Calculated properties

When the reaction SiH3(NSi2H6) → SiH2(NSi2H6)* + H* at a full inhibitor layer of butanethiol (bound by BuSH → C4H9S* + ½ H2; 6.1 per nm²), less one molecule per cell, on bare Cu(111) (1.48 nm² cell) is calculated with r2SCAN+rVV10 (remark: not checked against measurements), the final-state energy with products adsorbed, relative to reactants at infinite separation is -0.10 eV.
When the reaction C4H7O* + H2O → C4H8O + OH* at a full inhibitor layer of butanoic acid (bound by nPrCOOH → C4H7O* + O* + ½ H2; 4.0 per nm²) on pristine W(110) (1.48 nm² surface unit cell) is calculated with rev-vdW-DF2//r2SCAN+rVV10 (remark: r2SCAN+rVV10 missed its lab check on layers' densities and losses), the E$_{TS}$ − E$_{IS}$, with the adsorbed state as initial state (IS) is 0.44 eV, the transition-state energy relative to the separated reactants is 0.06 eV, the final-state energy with products adsorbed, relative to reactants at infinite separation is -1.06 eV, the reaction energy to the fully separated products, referenced to the separated reactants is 0.77 eV and the reaction energy for desorption of the gaseous product is 1.83 eV.
We ran r2SCAN+rVV10 on the reaction Ru(tmm)(CO)3 → Ru(tmm)(CO)2* + CO* (Ru(tmm)(CO)3 = tricarbonyl(trimethylenemethane)ruthenium) at a full inhibitor layer of CF3C2H4SH (bound by CF3C2H4SH → C3H4SF3* + ½ H2; 5.7 per nm²), less one molecule per cell, on pristine Ru(0001) (1.57 nm² surface unit cell) (remark: not checked against measurements; the inhibitors move aside, over an unknown barrier; the reference layer relaxed to a lower form) and found that its final-state energy with products adsorbed, relative to reactants at infinite separation is -0.86 eV.
When the initial uptake of tetrakis(tert-butoxo)hafnium with no inhibitor on clean (111) surface of copper in comparison with amorphous InGaZnO$_4$ bearing 6.9 OH per square nanometer (partial pressure of the precursor: 10 Pa) is calculated with transition-state theory on rev-vdW-DF2//r2SCAN+rVV10 (no better than guessing on published processes) (remark: this method missed its lab check on sticking probabilities; first steps on ideal surfaces, not a film's selectivity; one patch of a glass that a learned potential made; the limits are for a further step that takes 1 s or no time; the slab has a lower form; this approach missed its lab check on selectivity; uptake on InGaZnO4 may be too high), the lower limit of log10 of the uptake-rate ratio Cu(111)/InGaZnO$_4$ at 250 °C is -7.8, the lower limit of log10 of the uptake-rate ratio Cu(111)/InGaZnO$_4$ at 350 °C is -9.7, the upper bound on log10 of the uptake-rate ratio, Cu(111) to InGaZnO$_4$, at 250 °C is -4.9 and the upper bound on log10 of the uptake-rate ratio, Cu(111) to InGaZnO$_4$, at 350 °C is -5.4.
When the reaction Ru(tmm)(CO)3 → Ru(tmm)(CO)2* + CO (Ru(tmm)(CO)3 = tricarbonyl(trimethylenemethane)ruthenium) at a full inhibitor layer of aniline (bound by aniline + OH* → C6H6N* + H2O; 3.3 per nm²) on (0001) facet of hexagonal La$_2$O$_3$ bearing 10.0 hydroxyl (OH) groups per square nanometer (at a gas pressure of 10 Pa, in a 1.20 nm² simulation cell) is calculated with transition-state theory on rev-vdW-DF2//r2SCAN+rVV10 (remark: not checked against measurements; from a constrained structure, not a true saddle; the slab has a lower form; the surface has many forms, and lower ones may exist; with estimated vibrations), the lg(k/s⁻¹) for the reaction starting from the adsorbed state, 250 °C is -25.1.
We ran r2SCAN+rVV10 on HfCl4 adsorbed on bare W$_2$N(001) with the tetragonal β-Mo$_2$N structure (1.46 nm² surface unit cell) (remark: the slab has a lower form) and found that its Δμ$_z$ of the cell on adsorption, with z along the outward normal and positive meaning positive end outward is 0.00 e Å, its adsorbate-induced work function shift is -0.01 eV, its adsorption-energy ZPE correction is 0.04 eV and its adsorption entropy ΔS$_{ads}$ at 250 °C and 1 bar, harmonic approximation is -207 J/(mol K).
When the reaction N-H* + Hf(NMe2)4 → N-Hf(NMe2)3* + HNMe2 (Hf(NMe2)4 = tetrakis(dimethylamido)hafnium) at a full inhibitor layer of octylphosphonic acid (bound by OctPO3H2 + NH2* → PC8H18O3* + NH3; 4.3 per nm²), less one molecule per cell, on a-Si$_3$N$_4$ surface bearing 4.3 NH$_2$ groups and 4.3 NH groups per nm² (1.16 nm² surface unit cell) is calculated with ωB97M-V//r2SCAN+rVV10 (remark: not checked against measurements; from a constrained structure, not a true saddle; its edge-sharing tetrahedra may be unusually reactive; one patch of a glass that a learned potential made; the reference layer relaxed to a lower form; the slab has a lower form), the transition-state energy relative to the separated reactants is 4.08 eV, the E$_{TS}$ − E$_{IS}$, with the adsorbed state as initial state (IS) is 4.84 eV and the ΔE$_{TS}$, inhibited minus uninhibited surface, each at its best site is 5.07 eV.
When the reaction Ru(CO)3(dmbd·H)* + H2 → RuH(CO)3(dmbd·H)* + H* (with that H on an atom that held the fragment) on TiN(111), with a full layer of O in the places of the next N, and H on one O in three, carrying the product of O-H* + Ru(dmbd)(CO)3 → O-Ru(CO)3(dmbd·H)* (0.93 nm² surface unit cell) is calculated with RPBE//r2SCAN+rVV10 (remark: not checked against measurements), the transition-state energy relative to the separated reactants is -0.23 eV and the final-state energy with products adsorbed, relative to reactants at infinite separation is -0.68 eV.